Task: estimate the vdW-DF2 result for HfTiNi3W (space group R3m, No. 160) (remark: doubtful: it includes the strain energy of another functional's geometry).
Answer: enthalpy of mixing ΔH_mix from the F-43m end members HfTiNi4 and HfTiW4 87.26 meV per atom